DFT results

Within PBEsol ΔSCF on HSE06 geometries, an added Sb atom (bonded to 1 O at 2.02 Å and 2 Si at 2.61 to 2.62 Å; 0.1 Å into the Si from the interface) at a Si dangling bond (backed by two Si and one O) with Sb in place of the Si (charge 0; 0.1 Å into the Si from the interface) in a stack of HfO2 on Si(001) (remark: atoms' shifts narrowly missed their lab check; one small model of the interface) is found to have a difference of the Sb 3d binding energy from that of gaseous SbH3 (the solid's counted from the valence band maximum of Si, and the gas's from the vacuum level) of -6.83 eV.